Simulation summary

* ordered MoTe1.5Se0.5 (10-15) surface (space group P3m1): r2SCAN+rVV10 (remark: may be polar) surface energy 0.88 J/m2
* F2 In2 O5 Ra3 (space group I4/mmm): r2SCAN density 8.12 g/cm³, energy above competing phases -2 meV/atom, cohesive energy 4.80 eV/atom